| crystal | functional | remark | work of separation [J/m2] |
|---|---|---|---|
| (31-43) twin in hcp Zr | RPBE | not checked against measurements; the work of separation may be too high; may not be converged; may depend on the cell's size; the boundary is a wide layer | 2.58 |
| the Σ5 (310)[001] symmetric tilt grain boundary in rutile SnO2 | DFT (PBEsol) | not checked against measurements | 1.68 |